Simulation summary

At the level of a collision-limit estimate on ωB97M-V//PBE0-D3(BJ), the gas-phase reaction MgCp(OSiMe3) → MgCp + OSiMe3 (remark: not checked against measurements) shows an upper limit of log10 k∞ (k∞ in s⁻¹) at 200 °C of -35.8, an upper limit of log10 k∞ (k∞ in s⁻¹) at 300 °C of -26.3 and an upper limit of log10 k∞ (k∞ in s⁻¹) at 400 °C of -19.7.
At the LC-ωPBE-D3(BJ)/SMD//B3LYP-D4 level, the aqueous cleavage of the Hf-O bond of Hf(OH)3-OZr(OH)3 (a cluster model of doped or mixed HfO2) by water (3 further explicit waters, in pure water, hydrolysis) (remark: this method missed its lab check; the change with temperature is unreliable; the metal has fewer neighbors than in many solids, so may react far more easily than its film; the metal may hold too few waters; ωB97M-V's barriers on metals are below measured ones; forms with a further bridge, which can be much lower, were left out) shows a log10 of the Eyring rate constant per bond (s⁻¹) in pure water at 80 °C of 4.8 and a log10 of the Eyring rate constant per bond (s⁻¹) in pure water at 160 °C of 6.1.
At the PBEsol on r2SCAN geometries level, dissolved Fe in ScAl in Pm-3m (rich limits set by the pure elements or spontaneous vacancies, ignoring other compounds) (remark: the same calculation in r2SCAN missed its lab check; may not be converged with the cell's size; this route is in doubt) shows an activation energy for Sc-vacancy-mediated diffusion at equilibrium under Sc-rich conditions, referenced to the most stable site of 4.32 eV and an activation energy for Sc-vacancy-mediated diffusion at equilibrium under Al-rich conditions, referenced to the most stable site of 1.61 eV.
At the HSE06 level, vanadium on the gallium site in monoclinic gallium oxide (on the Ga site with 6 O neighbours at a mean 2.00 Å, net spin 0 μB at charge +2 and 1 μB at charge +1, in a metastable form at charge +2) (remark: the host also self-traps holes; such energies were too low in their lab check) shows a vertical hole photoionization energy of the defect in charge state +2 of 2.27 eV.
According to ωB97M-V/C-PCM//B3LYP-D4, the aqueous oxidation of the Si-Si bond of Si(OH)3-SiH2CH3 (a cluster model of carbon-doped silicon) by peracetic acid (3 further explicit waters, etchant at 1 mol/L, multistep oxidation) (remark: this method missed its lab check; the change with temperature is unreliable) has a log10 of the pseudo-first-order Eyring rate constant per bond in s⁻¹ at 80 °C and 1 mol/L etchant of -0.4.
At the optB88-vdW on rev-vdW-DF2 geometries level, an ordered monolayer of the thiol C11H22S (R-SH → RS* + H*, R = undec-10-enyl, H* on a surface anion) on uncoated AlN(101̄0) substrate (2.59 molecules per nm², 2 per cell) (remark: not checked against measurements) shows an energy change per molecule on reaction of the gas with the uncoated surface (negative if energy is released) of -4.17 eV.
At the harmonic transition-state theory on r2SCAN+rVV10//rev-vdW-DF2 level, the splitting of surface-bound O₃ into surface-bound O₂ and one oxygen adatom on ruthenium (0001) precovered with methylcyclopentadienyl at an areal density of 1.9 nm⁻² (1.59 nm² cell) (remark: the same calculation in rev-vdW-DF2 missed its lab check on clean surfaces' barriers; an adsorbed state may be short-lived; no saddle, as the path falls straight to the products; may be too fast, as any rise to the separated fragments isn't counted; a reactant or product has no intact minimum) shows a log10(k_rev/s⁻¹) at 300 °C, per site at unit coverages of -12.5.
According to r2SCAN+rVV10//rev-vdW-DF2, the reaction Al(iPr-amd)I2* → Al(iPr-amd)I* + I* on Al/Cu-terminated η2-CuAl(001) (axes b < c < a) (iPr-amd: N,N'-diisopropylacetamidinate) (remark: the same calculation in rev-vdW-DF2 missed its lab check; no saddle, as the path falls straight to the products) has an E_max(proposed path) − E(adsorbed reactant) of 0.00 eV and an apparent barrier along the proposed path, referenced to the gas-phase reactant of -2.07 eV.
According to HSE06-D3(BJ)//r2SCAN+rVV10, the etch step (*Ge)2GeBr2 → the surface without it + GeBr2(g) (GeBr2 leaving; once the site has reacted with 1 HBr) on bromine-terminated germanium (111) with one Ge-Br bond per top-layer atom (1.25 nm² cell) (remark: r2SCAN+rVV10 missed its lab check on barriers; includes the relief of any strain from the step before; includes the strain of a crowded layer) has an activation barrier of 0.58 eV, an energy barrier for the back reaction from the adsorbed product complex of 0.36 eV and an effective barrier (largest energy rise from an earlier to a later state along the pathway, including desorption) of 0.93 eV.
According to HSE06, a complex of gallium on the silicon site and a fluorine interstitial in 4H-silicon carbide (4H polytype, charge -1, spin 1/2, on the hexagonal site of Si, about C1 symmetry, nucleus: C with 4 Si at 1.87 to 1.89 Å, 2.82 Å from the atom with the most spin) (remark: this charge is never the stable one) has a carbon-13 contact hyperfine coupling of 23.8 MHz, a dipolar part of the ¹³C hyperfine interaction, (A∥ − A_iso)/2 of 5.93 MHz, a spin density integrated over the atom's Voronoi cell of 0.055 electrons, a l = 0 projected spin population in the atom's PAW sphere of 0.004 electrons and a p-projected spin magnetization within the atom's PAW sphere of 0.031 electrons.
According to HSE06, a carbon interstitial in monoclinic zirconia (net spin 1 μB at charge -1 and 0 μB at charge -2, in a metastable form at charge -1) (remark: one charge is never the lowest (negative U); the host also self-traps holes; such barriers missed their lab check, and real ones can be far lower) has a hole capture barrier from Marcus theory (initial charge state -2) of 1.02 eV.
According to PBEsol on r2SCAN geometries, interstitially incorporated In in amorphous HfO₂ (charge +1, Fermi level at mid-gap, mean over cells' lowest sites) (remark: not checked against measurements; a learned potential made the glass) has a solution energy with bulk indium as the reference state of 0.92 eV and a solution energy (atomic In reference) of -1.81 eV.
At the r2SCAN+rVV10 level, a tungsten vacancy near the interface of h-BN on monolayer WSe₂ (3.2 Å into the monolayer WSe2 from interface 2, at a site bonded to 6 Se) (remark: one site in one model; includes a wider rearrangement of the stack; the carrier is trapped on other atoms nearby; not converged with the cell's size; the same calculation in HSE06 missed its lab check) shows an effective correlation energy U for defect charge q = 0 of 0.67 eV, an effective correlation energy U for defect charge q = -1 of 0.62 eV and an effective correlation energy U for defect charge q = -2 of 0.64 eV.
At the r2SCAN + one-dimensional multiphonon theory with HSE06 coupling level, a silver interstitial in α-alumina (net spin 0 μB at charge +1 and 1 μB at charge 0) (remark: the same atoms are lower as another defect; one charge is never the lowest (negative U); from an extrapolated curve; near or past the s-wave limit, so it only shows fast capture; such values missed their lab check badly, and real capture can be far faster) shows a σ_n (direct multiphonon, 300 K, q = +1) of 3.3e-13 cm².
According to r2SCAN+rVV10, a gain peak (mostly the O-H stretch of hydrogen-bonded OH bonded to three Ti; the lower in wavenumber of 2 such) in the infrared difference spectrum (after less before, reacting groups only, field normal to the surface, 20 cm-1 line width) of the step O-H* + MoO2Cl2 → O-MoO2Cl* + HCl on TiN(111) capped by a complete O layer occupying the sites the next N layer would take, one O in three bearing H (0.9 nm² cell) (remark: not checked against measurements; an idealized termination; the product may have lower forms) has an increase in infrared intensity per cell (equivalent single line of the same height) of 8.2 km/mol.
At the transition-state theory on PBEsol with r2SCAN+rVV10's prefactor level, a single Sn adatom on Cu(110) (remark: the same calculation in r2SCAN+rVV10 missed its lab check on barriers; the prefactor is assumed, and may be tenfold off) shows a k_ex per path, adatom ↔ surface atom (T = 25 °C) of 3.6e+06 s⁻¹, a k_ex per path, adatom ↔ surface atom (T = 100 °C) of 5e+07 s⁻¹, a k_ex per path, adatom ↔ surface atom (T = 250 °C) of 9.9e+08 s⁻¹ and a k_ex per path, adatom ↔ surface atom (T = 400 °C) of 5.2e+09 s⁻¹.